First-principles data

r2SCAN+SOC predicts that the (11-20) surface of Sr2Au2PAs in P-6m2 (6.6 Å film) has an electron affinity of 3.87 eV.